* Cu2AuZn (I-4m2): r2SCAN meta-GGA formation energy per atom -0.13 eV per atom
* Tl$_2$ThSe$_3$ (C2/m): r2SCAN+rVV10 formation energy per atom -1.26 eV per atom
* Sc$_2$ZrCu$_3$ (Cmmm): r2SCAN meta-GGA formation energy per atom -0.20 eV per atom
* CsK$_2$SrCl$_5$ (Immm): r2SCAN+rVV10 formation energy per atom -2.45 eV per atom
* MgHgS$_2$ (P3m1): r2SCAN meta-GGA formation energy per atom -0.92 eV per atom
* W(BO$_3$)$_2$ (C2/m): r2SCAN+rVV10 formation energy per atom -2.35 eV per atom
* BaMg2(BO3)2 (P-1): r2SCAN meta-GGA formation energy per atom -2.88 eV per atom
* VAsTe (Immm): r2SCAN meta-GGA formation energy per atom -0.34 eV per atom
* monoclinic Ca3CeMn4O12 (Pm, no. 6): r2SCAN+U formation energy per atom -2.70 eV per atom
* Sr$_2$Au$_3$Bi (Fmmm): r2SCAN meta-GGA formation energy per atom -0.79 eV per atom
* Cd$_2$MnI$_6$ (P$\bar{3}$1m): r2SCAN+U+rVV10 formation energy per atom -0.75 eV per atom
* Li$_2$PaPuO$_6$ (R$\bar{3}$): r2SCAN meta-GGA formation energy per atom -3.08 eV per atom
* RbLiPm$_2$Se$_4$ (Cmcm): r2SCAN+rVV10 formation energy per atom -1.98 eV per atom
* HoTmO2(OH)2 (Pm): r2SCAN meta-GGA formation energy per atom -2.93 eV per atom
* K$_2$Be(SeO$_4$)$_2$·2H$_2$O (P2$_1$/c): r2SCAN meta-GGA formation energy per atom -1.38 eV per atom
* CsLiPuCl$_5$ (C2/c): r2SCAN+rVV10 formation energy per atom -2.34 eV per atom